- fluorinated monoclinic ZrO₂(1̄11) surface at a F coverage of 18.0 nm⁻², reaction Zr* + 4 F* + 3 H2(g) → Zr vacancy + ZrH3F(g) + 3 HF(g) at a top Zr atom (originally bonded to 6 F; already out on the surface, 6.4 Å from its lattice site), in a rebuilt form of the surface, 1.33 nm² cell: HSE06-D3(BJ)//r2SCAN+rVV10 (remark: r2SCAN+rVV10 missed its lab check on which materials etch; the surface has many rebuilt forms, and lower ones may exist; the surface is metastable, as it has a lower form) energy change of the overall reaction per etched atom 9.01 eV
- β-ZrF4(100) with one added ZrF4 unit, reaction Zr* + 4 F* + 3 HNMe2(g) → ZrF(NMe2)3(g) + 3 HF(g) at the added Zr atom (originally bonded to 6 F), 1.54 nm² cell: ωB97M-V//r2SCAN+rVV10 (remark: r2SCAN+rVV10 missed its lab check on which materials etch) energy change of the overall reaction per etched atom 5.62 eV
- SnF₄(001) facet, reaction Sn* + 4 F* + 3 CH3OH(g) → Sn vacancy + SnF(OCH3)3(g) + 3 HF(g) at a top Sn atom (originally bonded to 6 F), 1.65 nm² cell: r2SCAN+rVV10 (remark: this method missed its lab check on which materials etch) energy change of the overall reaction per etched atom 5.41 eV